DFT results

Q: What does DFT-r2SCAN give for BeHgZnTe3 in Cm?
A: The shortest interatomic contact is 2.440 Å.

Task: estimate the DFT-PBE result for the NbTiO4 (010) surface in Cmmm, #65 (13.7 Å slab).
Answer: density of states within about 0.2 eV of the Fermi energy 0.589 states/eV per atom

Q: What does MACE-MPA-0 (machine-learned potential) give for SiGe in C2/c?
A: The formation enthalpy is 0.01 eV per atom.

Q: What does PET-MAD-S 1.6 (machine-learned potential) give for the (10-10) surface of breithauptite (nickel monoantimonide) (6.8 Å slab)?
A: The surface energy γ is 0.92 J m-2.

Q: What does LDA+U give for the (010) surface of TiGeO4 in Cmmm (12.9 Å film) (remark: doubtful: it includes the strain energy of another functional's geometry)?
A: The surface energy γ is 1.37 J m-2.

Task: estimate the DFT-PBE result for TiIrSi2 in P21/m (remark: doubtful: it includes the strain energy of another functional's geometry).
Answer: formation enthalpy -0.61 eV per atom

Q: What does HSEsol give for the BeNaAs (11-20) surface in P6_3/mmc, #194 (7.6 Å slab)?
A: The EA is 2.77 eV.

Q: What does DFT-PBEsol give for calcium monosulfide (CaS) in R-3m, #166 (+1.2% biaxial strain in the (111) plane)?
A: The calculated maximum gap around the Fermi energy is 2.252 eV and the calculated gap between the highest occupied and lowest unoccupied levels is 2.252 eV.
When unstrained CaS (NaCl structure, Fm-3m) is measured, the band gap is 4.43 eV (2 K, indirect, X-Gamma).

Task: estimate the rev-vdW-DF2+U result for TiIrO4 in Cmmm.
Answer: density of states within about 0.2 eV of the Fermi energy 0.382 states/eV per atom

Task: estimate the DFT-PBEsol result for MoWGeSi3 in P4mm, #99.
Answer: density of states within about 0.2 eV of the Fermi energy 0.120 states/eV per atom

Task: estimate the SevenNet-0 (machine-learned potential) result for TiZrHfPb3O9 in P3m1, #156.
Answer: elastic stiffness coefficient c11 194.9 GPa, elastic stiffness coefficient c12 110.7 GPa, elastic stiffness coefficient c13 68.21 GPa, elastic stiffness coefficient c33 181.2 GPa, elastic stiffness coefficient c44 -30.72 GPa and highest zone-center phonon frequency of the computed cell 767.4 cm⁻¹

Q: What does DFT-HSE06 give for the SnGeSi4 (010) surface in Cm, #8 (hydrogen-terminated film, 4.0 Å thick)?
A: The calculated minimum direct band gap is 2.824 eV.